gas-phase oxidative addition Pt(CH3)2(cod) + CH3CH2I → Pt(C2H5)(CH3)2(cod)I, cod: 1,5-cyclooctadiene by ωB97X-D3(BJ) -> Hirshfeld charge on the Pt in the first reactant 0.36 e, C-I distance (reacting bond in the second reactant) 2.13 Å, C-I Mayer bond order (reacting bond in the second reactant) 1.03, Hirshfeld charge on the C at the reaction site in the second reactant -0.08 e